At the HSE06 level, Al1 In3 S5 Se1 [P31, No. 144] shows an atomic volume of 26.0 Å³/atom. At the r2SCAN level, Hf1 Si2 V1 [Pbam, No. 55] shows a heat of formation of -0.67 eV per atom. At the r²SCAN+U level, Ge1 Ni1 O6 Te1 [P-31c, No. 163] shows a maximum atomic magnetic moment μ_max of 1.76 μB, a saturation magnetization of 0.00 T and an E(lowest non-FM order) − E(FM) of -6 meV per magnetic atom. According to r2SCAN, As1 P1 Zr1 [C2/m, No. 12] has a net magnetic moment μ of 0.00 μB/atom. At the r2SCAN level, Eu1 F36 Ga8 Hf1 In2 [C2, No. 5] shows a bulk elastic modulus of 26 GPa. According to r2SCAN, magnesium pyrosulfate [P1, No. 1] has a heat of formation of -1.78 eV per atom. At the r2SCAN level, C1 Ge1 La3 [Pnma, No. 62] shows a density of 6.17 g/cm^3, an E_coh of 5.18 eV per atom and a density of states at the Fermi energy of 0.732 per eV per atom. According to r2SCAN, LaYTi2S6 [P21/m] has a maximum atomic magnetic moment μ_max of 0.75 μB, a saturation magnetization of 0.00 T and an E(lowest non-FM order) − E(FM) of -12 meV per magnetic atom.